Calculated properties

r2SCAN meta-GGA gives K2LiGaF6 (Fm-3m) a cell volume per atom of 12.4 Å³ per atom.